Calculated properties

Compound, System, Theory, Remark, Transition level above valence band of amorphous HfO2 (+4/+3) [eV], Transition level above valence band of amorphous HfO2 (+3/+2) [eV]
V_O + 2 H near the a-HfO2/a-SiO2 interface, distance from interface 1 into the amorphous HfO2: 2.0 Å, HSE06, one site in one model; a metastable level; the passivant doesn't stay bonded at the defect; the defect moves or rebonds away from this site; an unsure charge correction; this method missed its lab check, 4.38, 0.75